{"compound": "monoclinic LiBH4", "space_group": "Cc", "method": "the Bethe-Salpeter equation for an X-ray absorption spectrum (on r2SCAN's bands)", "BSE absorption cross-section at the first Li K-edge peak [Mb]": 12.46}